First-principles data

r2SCAN gives a Pd_{Pt} center (10-fold site) in Pt2ScY (space group P21/m) (1/16 substitution) a lattice constant a of 5.741 Å, a lattice constant b of 4.534 Å, a lattice parameter c of 6.544 Å, an average bond length at the dopant site (10 nearest neighbors) of 2.959 Å and a volume change per atom of -0.058 %. r2SCAN predicts that Au substituting for Hg (site 1 of 2) in CdHg3Te4 (space group Amm2) (1 in 12) has a lattice constant a of 4.596 Å, a lattice constant b of 9.268 Å, a lattice parameter c of 13.15 Å, an average bond length at the dopant site (4 nearest neighbors) of 2.726 Å and a volume change per atom of -1.280 %.